First-principles data

cubic MgZrRuRh [F4̄3m], (110) face, 8.9 Å thick / r2SCAN+D3(BJ)-ATM / work function 4.25 eV
tetragonal Ta₃Nb₄ [I4/mmm], (110) face, 11.6 Å thick / r2SCAN+SOC / work function 4.70 eV
orthorhombic Ni₄Al [Imma], (001) face, 5.9 Å thick / PBEsol / work function 4.47 eV
trigonal PtAg [P3̄m1], (0001) face, 9.5 Å thick / N12 / work function 4.38 eV
orthorhombic ScIrGa [Pnma], (100) face, 12.6 Å thick / HSE06 / work function 3.12 eV
tetragonal La₂Y₄Sn₃O₂ [I4/mmm], (101) face, 9.1 Å thick / vdW-DF2 / work function 2.30 eV
tetragonal Ca₄FeO₅ [I4/m], (110) face, 10.4 Å thick / PBEsol / work function 1.76 eV
monoclinic Sc₄FeBi [C2/c], (001) face, 7.7 Å thick / r2SCAN / work function 3.30 eV
orthorhombic MgTi₄N₅ [Immm], (001) face, 7.5 Å thick / HISS / work function 3.14 eV
monoclinic SrRh₂Bi₂ [P2₁/m], (010) face, 9.5 Å thick / PBEsol / work function 3.87 eV
monoclinic CaMgAuIn [C2/m], (110) face, 8.2 Å thick / LDA / work function 4.00 eV
Cr3Pd2, (110) film, about 8 Å thick, with V for the outermost Cr / PBEsol / work function 4.85 eV